DFT results

bare (0001)-oriented ruthenium surface, surface Ru atom (bonded to H and 9 Ru; level with the adsorbate-free surface's top heavy atom; one of 6 alike) beside reacted AsH3 (split into As (on Ru) and 3 × H (on Ru)), at a coverage of 0.99/nm²
functional: r2SCAN on r2SCAN+rVV10 geometries
remark: other products may be lower
Bader effective charge of ruthenium in the ground state: 0.02 e
atoms-in-molecules (AIM) charge on Ru with the core vacancy present and its charge counted: -0.26 e